Simulation summary

Ni8In2Se (P4/mmm, no. 123), using the Pd8In2Se cell parameters by PBE => computed band gap 0.0 eV